DFT results

According to r²SCAN, Ni$_7$B$_3$ (space group P6$_3$mc) has a shear modulus of 74 GPa and a Young's modulus of 202 GPa.

At the r2SCAN+rVV10 level, Zn(NH$_2$)F (space group I2$_1$2$_1$2$_1$) shows a shear modulus of 13 GPa and a Young's modulus of 34 GPa.

According to r2SCAN+rVV10, YbSc$_2$ZrS$_6$ (space group C2/m) has a shear modulus of 40 GPa and a Young's modulus of 96 GPa.

According to r²SCAN, NiIr2Sn3 (space group Cmmm) has a shear modulus of 73 GPa and a Young's modulus of 189 GPa.

According to r²SCAN, NiAg4O (space group I4/mmm) has a shear modulus of 26 GPa and a Young's modulus of 73 GPa.

According to r2SCAN+rVV10, CsAgHg$_2$Si$_2$Te$_6$ (space group P$\bar{1}$) has a shear modulus of 7 GPa and a Young's modulus of 18 GPa.

At the r²SCAN level, YTa$_2$O$_5$N (space group Pnma) shows a shear modulus of 98 GPa and a Young's modulus of 252 GPa.

At the r²SCAN level, Cs$_2$Rb$_6$K$_6$Si$_4$Te$_3$F$_{24}$ (space group R$\bar{3}$m) shows a shear modulus of 8 GPa and a Young's modulus of 20 GPa.